HSE06-D3//r2SCAN+rVV10 gives CO2 adsorbed on Si0.5Ge0.5(100)-(2×1), with one Cl on each dimer atom (coverage 0.82 per nm², intact) (remark: not checked against measurements; one random arrangement of the alloy) an electronic adsorption energy ΔE_ads, exothermic negative of -0.14 eV. DD-PBE0 predicts that N occupying the oxygen site in underdense a-InGaZnO4 (ρ = 5.53 g cm⁻³) (O site originally coordinated by Zn (1.98 Å) and three In (2.15, 2.40, 2.40 Å), EF at the CBM, referenced to ½N2 and ½O2) (remark: a learned potential made the glass; not checked against measurements, and a related check on crystals missed; one site in one model) has a formation energy in charge state +1 of 5.09 eV and a formation energy in charge state -1 of 3.54 eV. rev-vdW-DF2 gives the reaction MoCl2* + H* → MoCl* + HCl* on Mo/Si-terminated tetragonal MoSi2(110) a TS Mo···Cl distance (bond cleavage) of 4.06 Å, a length of the forming Cl-H bond in the transition state of 1.43 Å, a ν‡ (magnitude of the imaginary frequency, fixed slab) of 115 cm⁻¹, a q_Bader(ads) at the TS of -0.33 e and a ZPE difference between transition state and initial state of -0.03 eV. ωB97M-V//PBE0-D3(BJ) gives the gas-phase reaction Ge(dmap)2 + H2O → Ge(OH)(dmap) + Hdmap (dmap: 1-dimethylamino-2-propoxo) (remark: not checked against measurements; the barrier from the reactants' complex may be much higher) a ΔH‡ (298 K), one step, relative to separated reactants of 56.1 kJ/mol, an apparent Gibbs free energy barrier of the single step at 298 K and 1 bar, relative to infinitely separated reactants of 100 kJ/mol, an apparent Gibbs free energy barrier of the single step at 500 K and 1 bar, relative to infinitely separated reactants of 133 kJ/mol and an apparent Gibbs free energy barrier of the single step at 700 K and 1 bar, relative to infinitely separated reactants of 165 kJ/mol. HSE06 at r2SCAN's lattice predicts that interstitial H next to interstitial O in α-Al2O3 [R-3c] (charge -1, C1 symmetry, local vibrational mode: the highest of 5, mainly a stretch of O-H) (remark: rough, as the stretch pulls hard on its neighbours) has a harmonic frequency calculated in the 80-atom host supercell with one k-point of 3019 cm⁻¹. HISS predicts that an N dangling bond (backed by two Si) near the interface of SiO2 on Si3N4 (model 2) (depth in a-Si3N4 = 2.7 Å, relative to interface 2) (remark: one site in one model; shallow levels aren't counted; the defect moves or rebonds away from this site; probably a metastable form) has a q(EF = E_VBM), a-Si3N4 of 1 e and a stable charge state at the CBM of amorphous Si3N4 of -1 e. r2SCAN meta-GGA gives a Zr atom occupying a Si lattice site neighboring a F atom occupying an O lattice site in α-quartz silicon dioxide (charge +1, C1 symmetry, local vibrational mode: the only one, mainly a stretch of Si-F, in a phonon gap) (remark: its lab check passed, but had no case like this) a harmonic vibrational frequency of 933 cm⁻¹. HSE06 hybrid DFT predicts that HfO2 in the tetragonal P42/nmc phase with 25% zirconium substitution on the cation sublattice (σ = 0, single SQS configuration, Hf24Zr8O64) (remark: not checked against measurements) has a tr(ε∞)/3 of 4.54. B3LYP-D4/C-PCM predicts that the aqueous cleavage of the Ge-H bond of GeH(GeH3)2-H (a cluster model of germanium) by HF2⁻ (no further explicit waters, etchant at 1 mol/L, direct path with no adduct) (remark: this method missed its lab check; with so few waters the separated reactants lie too high, so the etchant seems too reactive; ωB97M-V's barriers for Ge and SiGe are far above those from measured etch rates) has a ΔG at 25 °C from the lower to the upper of the two points defining the ωB97M-V barrier of 126.0 kJ/mol. B3LYP-D4/C-PCM gives the second transition state in the aqueous cleavage of the In-O bond of In(OH)2(H2O)-OGa(OH)2(H2O) (a cluster model of an oxide of In, Ga, Zn or Sn, such as IGZO or ITO) by HF with H3O⁺ (3 further explicit waters, etchant at 1 mol/L, its parts already together, a path on which the metal first binds the new group; at this point: In-O breaks) a length of the In–O bond to the leaving group of 3.001 Å and a magnitude of the imaginary vibrational frequency of 108 cm⁻¹. PBE0-D3(BJ) predicts that the gas-phase reaction HfCl4 → HfCl3 + Cl has an initial-state Hf-Cl bond length for the ligand that is lost of 2.302 Å, a total bond order to the leaving ligand (Wiberg-Mayer analysis) of 1.08, a relaxed stretching force constant of the bond being broken of 263 N/m, a sum of Bader atomic charges over the leaving ligand in the reactant of -0.61 e and an unrelaxed electronic dissociation energy of 531 kJ/mol. ωB97X-D3(BJ) gives gaseous CrO2HEt⁻ (doublet, rearranged, anion of: ethylhydridodioxochromium) a zero-point energy correction of 2.107 eV. r2SCAN meta-GGA predicts that a freestanding 1.36 nm thick membrane with (110) surface orientation, made of iridium [Fm-3m] (10 ML thick) has a separation of atomic planes 1 and 2 from the top after relaxation of 1.172 Å, a separation of atomic planes 2 and 3 from the top after relaxation of 1.448 Å and a separation of atomic planes 3 and 4 from the top after relaxation of 1.350 Å. LAK on r2SCAN geometries gives an O atom (bonded to 3 In and 1 Ga at 1.88 to 2.48 Å) in amorphous multicomponent oxide with In, Ga and Zn cations in a mole ratio of 2:2:1 (defect-free, melt-quenched sample 3) (remark: such values missed their lab check; a learned potential made the glass) an oxygen-17 quadrupolar coupling C_Q of 2.80 MHz. ωB97X-D3(BJ) gives the transition state of the gas-phase ligand exchange Rh(C2H4)2(acac) + Al(CH3)3 → Rh(C2H4)2(CH3) + Al(acac)(CH3)2 (singlet path, step 2 of 2; acac: acetylacetonate) a separation of the aluminum and oxygen atoms between which the reaction forms a bond of 1.87 Å and an Al–O Mayer BO (bond made in the reaction) of 0.78. r2SCAN-D4//PBE0-D3(BJ) predicts that the gas-phase reaction Zr(NiPr2)4 → Zr(NHiPr)(NiPr2)3 + propene (remark: not checked against measurements) has a 298 K reaction enthalpy of 21.7 kJ/mol.